DFT results

Calculations on the reaction Hf(NMe2)4 → C8H23HfN4* + H* (by C-H scission; Hf(NMe2)4 = tetrakis(dimethylamido)hafnium) at a full inhibitor layer of pyrrole (bound by pyrrole → C4H4N* + ½ H2; 4.7 per nm²), less one molecule per cell, on W (110), bare (1.48 nm² cell) with r2SCAN+rVV10 yield a Bader charge on the reacting W atom in the transition state of 0.20 e, a Bader charge on the reacting C atom in the transition state of 0.35 e and a Bader charge on the reacting H atom in the transition state of -0.30 e.